DFT results

1. (2×1)-reconstructed Si(100) surface with each dimer atom capped by one Cl, C atom (in C13H17HfO; bonded to 3 H and O) of reacted Hf(MeCp)2Me(OMe) (split into C13H17ClHfO (with Cl from the slab, with no bond to the surface) and CH3 (on Si)), coverage 0.42 per nm²: r2SCAN ΔSCF on r2SCAN+rVV10 geometries (remark: its lab check passed, but had no case like this; other products may be lower) core-level C 1s binding energy (from the vacuum level of the adsorbate-free surface, calibrated to one measured line) 291.25 eV